crystal, symmetry, system, theory, remark, result
polar orthorhombic (Pca21) HfO2 with Ce on 6.25% of the cation sites, -, "(111) film at +3% biaxial strain, one quasi-random Hf30Ce2O64 cell, single domain, axis 1 the long one and 3 along the polarization as counted from fluorite", r2SCAN, not checked against measurements; functionals disagree widely, stress-form piezoelectric constant (e33) -2.71 C m⁻²
the aqueous cleavage of the Si-O bond of Si(OH)2-O in the ring Si(OH)2O(SiH2O)2 (a cluster model of strained SiO2) by HF with H3O⁺, -, "3 further explicit waters, etchant at 1 mol/L, its parts already together, associative path", ωB97M-V/SMD//B3LYP-D4, this method missed its lab check, gas-phase electronic contribution to the activation free energy at 25 °C 7.3 kJ mol⁻¹; continuum solvation component of the Gibbs free energy barrier at 25 °C -22.1 kJ mol⁻¹; zero-point correction to the Gibbs free energy barrier at 25 °C 17.8 kJ mol⁻¹; thermal enthalpy term ΔH‡_therm of the Gibbs energy of activation at 25 °C -2.6 kJ mol⁻¹; −TΔ‡S (25 °C) 61.5 kJ mol⁻¹
"magnesium- and niobium-codoped wurtzite GaN, with 16.7% and 8.33% of cation sites occupied, respectively", -, "stress-free, one quasi-random Ga36Mg8Nb4N48 cell, single domain", PBEsol, the same calculation in r2SCAN+rVV10 missed its lab check, "piezoelectric charge constant d33 5.1 pm/V; piezoelectric charge constant d31 -2.2 pm/V; piezoelectric charge constant d15 -3.4 pm/V; clamped-film piezoelectric coefficient d33,f along c 3.64 pm/V"
CoSi (cobalt monosilicide), P2_13, "freestanding (111) thin film (t = 0.76 nm), 12 atomic layers, unlike faces with the top one Co-terminated and cut 0.71 Å above the next Si layer, 300 K, current along [10-1]", RPBE on rescaled r2SCAN geometries, not checked against measurements; functionals differ widely on its moments, ballistic conductance per unit width for a Fermi level shift of -0.2 eV 1.84 G₀/nm; ballistic conductance per unit width for a Fermi level shift of -0.1 eV 2.41 G₀/nm; ballistic conductance per unit width for a Fermi level shift of +0.1 eV 3.09 G₀/nm; ballistic conductance per unit width for a Fermi level shift of +0.2 eV 2.09 G₀/nm
InAs (F-43m) with Y on 6.25% of the In sites (1.1×10²¹ cm⁻³), -, "periodic array of neutral dopants, at the undoped r2SCAN+rVV10 lattice, no spin-orbit coupling", r2SCAN, the same calculation in HSE06 missed its lab check, calculated ΔE_g on doping (host-like band edges) 0.339 eV
low-density a-InGaZnO4 (ρ = 5.24 g/cm³), -, "O atom (bonded to 1 In and 2 Ga; 2.97 Å from the defect) at an O vacancy holding two H (charge 0; as two H on metals; the missing O was bonded to 2 Ga and 1 Zn; nearest metals Ga at 1.9 Å, Zn at 2.1 Å, Ga at 2.2 Å, In at 3.4 Å and Ga at 3.7 Å)", HSE06 on r2SCAN geometries, such values missed their lab check; a learned potential made the glass, C_Q (e²qQ/h) of ¹⁷O 3.20 MHz
the intermediate in the aqueous cleavage of the Si-N bond of Si(NHSiH3)2F-NHSiH3 (a cluster model of silicon nitride) by H3PO4 with H3O⁺, -, "3 further explicit waters, etchant at 1 mol/L, its parts already together, associative path; at this point: adduct", ωB97M-V/SMD//B3LYP-D4, -, "Si-N WBO (bond to leaving group) 0.52; charge of the central Si in Knizia's intrinsic atomic orbital scheme 1.79 e; partial charge on the leaving nitrogen from intrinsic atomic orbital analysis -0.94 e; WBI(Si–O, new bond) 0.44"
O-site F in amorphous In-Ga mixed oxide ([In]:[Ga] = 1:2), -, "at an O site originally bonded to Ga at 1.82 Å, In at 2.10 Å, In at 2.21 Å", HISS, a learned potential made the glass; not checked against measurements; one site in one model; includes a lasting rearrangement of the glass, transition level ε(-/+) measured down from the CBM -0.23 eV